Simulation summary

transition-state theory on rev-vdW-DF2//r²SCAN+rVV10 run on hydrogen-terminated 4H-SiC(0001) surface with one H bonded to each topmost Si, reaction Mo(CO)6 → Mo(CO)5* + CO, 0.98 nm² slab cell, gas phase at 10 Pa (remark: this method missed its lab check on sticking probabilities; on the hexagonally stacked one of this polytype's two terraces; the saddle may be that of another motion) finished: activation energy of the reaction from the adsorbed state, from the local Arrhenius slope at 250 °C = 1.57 eV, log10(k/s⁻¹) from the adsorbed state at 250 °C = -1.3, log10 kr (reverse reaction, kr in s⁻¹) at 250 °C = 7.1, log10 of the reaction probability at 250 °C = -16.1
transition-state theory on r²SCAN+rVV10 run on hydroxylated monoclinic ZrO2(-111) facet bearing 4.5 bridging OH groups per square nanometer, reaction O-H* + MoCl5 → O-MoCl4* + HCl at a full inhibitor layer of bis(dimethylamino)dimethylsilane (bound by SiMe2(NMe2)2 + H* → SiC4H12N* + C2H7N; 2.3 per nm²), 1.33 nm² slab cell, gas phase at 10 Pa (remark: not checked against measurements; a structure isn't fully relaxed; from a constrained structure, not a true saddle; the reference layer relaxed to a lower form; with estimated vibrations) finished: activation energy of the reaction from the adsorbed state, from the local Arrhenius slope at 400 °C = 3.26 eV, log10(A / s⁻¹) for the reaction from the adsorbed state at 400 °C = 12.4, log10(k/s⁻¹) from the adsorbed state at 400 °C = -12.0, log10 of the reaction probability at 400 °C = -26.4
transition-state theory on r²SCAN+rVV10 run on clean Ru(0001) surface, reaction [CH3S]* + HfCl4 → Cl* + [CH3S]HfCl3 at a full inhibitor layer of methanethiol (bound by MeSH → CH3S* + ½ H2; 6.3 per nm²), 1.57 nm² slab cell, gas phase at 10 Pa (remark: not checked against measurements; a higher saddle may lie on the way; from a constrained structure, not a true saddle; with estimated vibrations) finished: activation energy of the reaction from the adsorbed state, from the local Arrhenius slope at 250 °C = 0.68 eV, log10(A / s⁻¹) for the reaction from the adsorbed state at 250 °C = 13.1, log10(k/s⁻¹) from the adsorbed state at 250 °C = 6.6, log10 of the reaction probability at 250 °C = -8.6
transition-state theory on r²SCAN+rVV10 run on clean Mo(110) surface, reaction Mo(CO)6 → Mo(CO)5* + CO* at a full inhibitor layer of aniline (bound by aniline → C6H6N* + ½ H2; 2.6 per nm²), 1.54 nm² slab cell, gas phase at 10 Pa (remark: not checked against measurements; with estimated vibrations) finished: activation energy of the reaction from the adsorbed state, from the local Arrhenius slope at 250 °C = 1.19 eV, log10(A / s⁻¹) for the reaction from the adsorbed state at 250 °C = 9.0, log10(k/s⁻¹) from the adsorbed state at 250 °C = -2.5, log10 kr (reverse reaction, kr in s⁻¹) at 250 °C = -3.4, log10 of the reaction probability at 250 °C = -14.9
transition-state theory on HSE06-D3(BJ)//r²SCAN+rVV10 run on amorphous TiO2 surface bearing 4.1 OH groups per nm², reaction Ru(tmm)(CO)3 → Ru(tmm)(CO)2* + CO (Ru(tmm)(CO)3 = tricarbonyl(trimethylenemethane)ruthenium) at a full inhibitor layer of acetylacetone (enol) (bound by Hacac + OH* → C5H7O2* + H2O; 2.0 per nm²), less one molecule per cell,, 1.46 nm² slab cell, gas phase at 10 Pa (remark: not checked against measurements; from a constrained structure, not a true saddle; one patch of a glass that a learned potential made; with estimated vibrations) finished: activation energy of the reaction from the adsorbed state, from the local Arrhenius slope at 250 °C = 1.87 eV, log10(k/s⁻¹) from the adsorbed state at 250 °C = -5.3, log10 kr (reverse reaction, kr in s⁻¹) at 250 °C = 5.3, log10 of the reaction probability at 250 °C = -15.5
transition-state theory on r²SCAN+rVV10 run on β-Si3N4(0001) surface terminated with 6.0 OH nm⁻² and 6.0 NH nm⁻², reaction O-H* + Hf(NMe2)4 → O-Hf(NMe2)3* + HNMe2 (Hf(NMe2)4 = tetrakis(dimethylamido)hafnium) at a full inhibitor layer of (dimethylamino)trimethylsilane (bound by SiMe3(NMe2) + H* → SiC3H9* + C2H7N; 2.0 per nm²), less one molecule per cell,, 1.50 nm² slab cell, gas phase at 10 Pa (remark: not checked against measurements; from a constrained structure, not a true saddle; the slab has a lower form; with estimated vibrations) finished: activation energy of the reaction from the adsorbed state, from the local Arrhenius slope at 250 °C = 0.17 eV, log10(A / s⁻¹) for the reaction from the adsorbed state at 250 °C = 13.1, log10(k/s⁻¹) from the adsorbed state at 250 °C = 11.5, log10 kr (reverse reaction, kr in s⁻¹) at 250 °C = 4.3, log10 of the reaction probability at 250 °C = 0.0
transition-state theory on r²SCAN+rVV10 run on amorphous SiO2 surface bearing 4.1 OH groups per nm², reaction O-H* + MoOCl4 → O-MoOCl3* + HCl at a full inhibitor layer of acetic acid (bound by AcOH + OH* → C2H3O2* + H2O; 3.4 per nm²), less one molecule per cell,, 1.45 nm² slab cell, gas phase at 10 Pa (remark: not checked against measurements; one patch of a glass that a learned potential made; the slab has a lower form; with estimated vibrations) finished: activation energy of the reaction from the adsorbed state, from the local Arrhenius slope at 400 °C = 1.18 eV, log10(A / s⁻¹) for the reaction from the adsorbed state at 400 °C = 13.2, log10(k/s⁻¹) from the adsorbed state at 400 °C = 4.4, log10 kr (reverse reaction, kr in s⁻¹) at 400 °C = 7.2, log10 of the reaction probability at 400 °C = -5.8
transition-state theory on r²SCAN+rVV10 run on bare W(110), reaction Ru(PhEt)(Et-chd) → C16H21Ru* + H* (by C-H scission; Ru(PhEt)(Et-chd) = (1-ethyl-1,4-cyclohexadiene)(ethylbenzene)ruthenium), 1.13 nm² cell, gas at 10 Pa (remark: this method missed its lab check on sticking probabilities; crowded by its periodic images; the adsorbed molecule has a nearly broken bond) finished: activation energy of the reaction from the adsorbed state, from the local Arrhenius slope at 250 °C = 0.32 eV, log10(A / s⁻¹) for the reaction from the adsorbed state at 250 °C = 13.9, log10(k/s⁻¹) from the adsorbed state at 250 °C = 10.8
transition-state theory on r²SCAN+rVV10 run on clean TiN(100), reaction [C4H9S]* + ZrCl4 → Cl* + [C4H9S]ZrCl3* at a full inhibitor layer of butanethiol (bound by BuSH → C4H9S* + ½ H2; 5.6 per nm²), less one molecule per cell,, 1.78 nm² slab cell, gas phase at 10 Pa (remark: not checked against measurements; from a constrained structure, not a true saddle; its electronic state is in doubt; the reference layer relaxed to a lower form; with estimated vibrations) finished: activation energy of the reaction from the adsorbed state, from the local Arrhenius slope at 250 °C = 1.02 eV, log10(A / s⁻¹) for the reaction from the adsorbed state at 250 °C = 11.2, log10(k/s⁻¹) from the adsorbed state at 250 °C = 1.3
transition-state theory on HSE06-D3(BJ)//r²SCAN+rVV10 run on amorphous Al2O3 surface bearing 7.2 OH groups per nm², reaction O-H* + MoO2Cl2 → O-MoO2Cl* + HCl at a full inhibitor layer of (dimethylamino)trimethylsilane (bound by SiMe3(NMe2) + H* → SiC3H9* + C2H7N; 2.7 per nm²), 1.11 nm² slab cell, gas phase at 10 Pa (remark: not checked against measurements; one patch of a glass that a learned potential made; the slab has a lower form; with estimated vibrations) finished: activation energy of the reaction from the adsorbed state, from the local Arrhenius slope at 400 °C = 0.86 eV, log10(k/s⁻¹) from the adsorbed state at 400 °C = 5.3, log10 kr (reverse reaction, kr in s⁻¹) at 400 °C = 12.2, log10 of the reaction probability at 400 °C = -5.8
transition-state theory on rev-vdW-DF2//r²SCAN+rVV10 run on a-MoO3 surface (4.1 OH nm⁻²) representing the native oxide of molybdenum, reaction O-H* + MoO2Cl2 → O-MoO2Cl* + HCl at a full inhibitor layer of aniline (bound by aniline + OH* → C6H6N* + H2O; 2.7 per nm²), 1.46 nm² slab cell, gas phase at 10 Pa (remark: not checked against measurements; from a constrained structure, not a true saddle; one patch of a glass that a learned potential made; with estimated vibrations) finished: activation energy of the reaction from the adsorbed state, from the local Arrhenius slope at 400 °C = 0.82 eV, log10(k/s⁻¹) from the adsorbed state at 400 °C = 7.1, log10 kr (reverse reaction, kr in s⁻¹) at 400 °C = 8.3, log10 of the reaction probability at 400 °C = -6.7
transition-state theory on HSE06-D3(BJ)//r²SCAN+rVV10 run on amorphous HfO2 with 6.7 OH per nm², reaction O-H* + HfI4 → O-HfI3* + HI, 1.19 nm² cell, gas at 10 Pa (remark: r2SCAN+rVV10 missed its lab check on sticking probabilities; one patch of a glass that a learned potential made; with estimated vibrations) finished: activation energy of the reaction from the adsorbed state, from the local Arrhenius slope at 250 °C = 0.69 eV, log10(k/s⁻¹) from the adsorbed state at 250 °C = 5.8, log10 kr (reverse reaction, kr in s⁻¹) at 250 °C = 9.6, log10 of the reaction probability at 250 °C = 0.0